[r2SCAN shifted to the HSE06 gap] cesium lithium chromate (CsLiCrO4) (P2_1/c): zero-frequency electronic refractive index = 1.83, electronic dielectric constant = 3.36, index of refraction n for 589 nm light = 1.89, Δn (long-wavelength limit) = 0.014, refractive-index anisotropy at 589 nm = 0.017, Abbe no. = 20